Computed values

r²SCAN run on GdO6SbTi (P312) finished: density = 6.10 g/cm³, energy above competing phases = 15 meV/atom, cohesive energy = 5.95 eV/atom